Computed values

We ran HSE06 hybrid DFT on Na2CdSnS4 in No. 82 and found that its computed E_gap is 2.97 eV. When C16H15NO2 in No. 2 is calculated with HSE06 hybrid DFT, the computed E_gap is 3.23 eV.